Simulation summary

formula, system, functional, remark, piezoelectric constant e33 [C/m²], piezoelectric constant e31 [C/m²], piezoelectric constant e15 [C/m²], effective e31 of a clamped film [C/m²]
"(Ca, Si)-codoped w-Al0.67Sc0.33N with Ca on 8.33% and Si on 8.33% of cation sites", "no applied stress, one SQS realization with cell contents Al24Sc16Si4Ca4N48, uniformly poled (one domain)", r2SCAN, not checked against measurements, 2.28, -0.61, -0.25, -2.04